Calculations on Br1 Gd1 O1 in Pmmn, No. 59 with r²SCAN+rVV10 yield a maximum magnetic moment on an individual atom of 6.85 μB, a magnetisation μ$_{0M}$ of 0.00 T and an energy of the lowest non-ferromagnetic order relative to the ferromagnetic state of -5 meV per magnetic atom.
With r2SCAN meta-GGA, we obtain for Cr2 La3 N6 in C2/m, No. 12 a maximum magnetic moment on an individual atom of 1.53 μB, a magnetisation μ$_{0M}$ of 0.09 T, a modulus of the electron spin polarization P(E$_{F}$) of 14 % and an energy of the lowest non-ferromagnetic order relative to the ferromagnetic state of -13 meV per magnetic atom.
With r2SCAN meta-GGA, we obtain for U2Sn5Bi in Pmmm a maximum magnetic moment on an individual atom of 2.58 μB, a magnetisation μ$_{0M}$ of 0.00 T, a modulus of the electron spin polarization P(E$_{F}$) of 0.0 % and an energy of the lowest non-ferromagnetic order relative to the ferromagnetic state of -102 meV per magnetic atom.
With r2SCAN meta-GGA, we obtain for Co2 I1 Pr2 Si2 in P$\bar{4}$m2, No. 115 (remark: 4f moments left out) a maximum magnetic moment on an individual atom of 0.85 μB, a magnetisation μ$_{0M}$ of 0.00 T, a modulus of the electron spin polarization P(E$_{F}$) of 0.0 % and an energy of the lowest non-ferromagnetic order relative to the ferromagnetic state of -18.7 meV per magnetic atom.
Calculations on Ti2TcCo in Fm-3m with r2SCAN meta-GGA yield a maximum magnetic moment on an individual atom of 1.00 μB, a magnetisation μ$_{0M}$ of 0.00 T, a modulus of the electron spin polarization P(E$_{F}$) of 0.0 % and an energy of the lowest non-ferromagnetic order relative to the ferromagnetic state of -27 meV per magnetic atom.
With r²SCAN+rVV10, we obtain for Nb2SeS3 in Pm a maximum magnetic moment on an individual atom of 0.45 μB, a magnetisation μ$_{0M}$ of 0.00 T and an energy of the lowest non-ferromagnetic order relative to the ferromagnetic state of -6 meV per magnetic atom.
Calculations on MgCu4Sn-type LaMgNi$_{4}$ with r²SCAN+rVV10 yield a maximum magnetic moment on an individual atom of 0.24 μB, a magnetisation μ$_{0M}$ of 0.10 T, a modulus of the electron spin polarization P(E$_{F}$) of 59 % and an energy of the lowest non-ferromagnetic order relative to the ferromagnetic state of 3 meV per magnetic atom.
Calculations on As2 Cu2 Gd1 Li1 in P$\bar{3}$m1, No. 164 with r2SCAN meta-GGA (remark: the magnetic order is undecided) yield a maximum magnetic moment on an individual atom of 7.02 μB, a magnetisation μ$_{0M}$ of 0.82 T, a modulus of the electron spin polarization P(E$_{F}$) of 81 % and an energy of the lowest non-ferromagnetic order relative to the ferromagnetic state of 2 meV per magnetic atom.
Calculations on C3 Sn3 Ti5 in P3m1, No. 156 with r2SCAN meta-GGA (remark: the magnetic order is undecided) yield a maximum magnetic moment on an individual atom of 0.06 μB, a magnetisation μ$_{0M}$ of 0.02 T, a modulus of the electron spin polarization P(E$_{F}$) of 4 % and an energy of the lowest non-ferromagnetic order relative to the ferromagnetic state of 2 meV per magnetic atom.
With r2SCAN meta-GGA, we obtain for Hf2 Mo1 Sn3 Ti2 in C2/m, No. 12 (remark: the magnetic order is undecided) a maximum magnetic moment on an individual atom of 0.49 μB, a magnetisation μ$_{0M}$ of 0.04 T, a modulus of the electron spin polarization P(E$_{F}$) of 5 % and an energy of the lowest non-ferromagnetic order relative to the ferromagnetic state of -0.2 meV per magnetic atom.
Calculations on As1 S2 Ta1 in R$\bar{3}$m, No. 166 with r²SCAN+rVV10 (remark: the magnetic order is undecided) yield a maximum magnetic moment on an individual atom of 0.29 μB, a magnetisation μ$_{0M}$ of 0.09 T, a modulus of the electron spin polarization P(E$_{F}$) of 57 % and an energy of the lowest non-ferromagnetic order relative to the ferromagnetic state of 1 meV per magnetic atom.
With r2SCAN meta-GGA, we obtain for B2 Cr1 Fe1 in Amm2, No. 38 a maximum magnetic moment on an individual atom of 2.00 μB, a magnetisation μ$_{0M}$ of 1.00 T, a modulus of the electron spin polarization P(E$_{F}$) of 21 % and an energy of the lowest non-ferromagnetic order relative to the ferromagnetic state of 40 meV per magnetic atom.